[rev-vdW-DF2] ALD surface step Hf(N(CH3)2)(NH2)* → Hf(NH2)* + N(CH3)2* on the Hf/N-terminated HfN(100) slab: hafnium-nitrogen distance in the activated complex (bond being broken) = 3.27 angstrom, ν_imag of the transition state (magnitude, slab frozen) = 98 cm-1, q_ads(TS), net Bader charge = -0.54 e, zero-point energy correction to the forward activation energy = -0.06 eV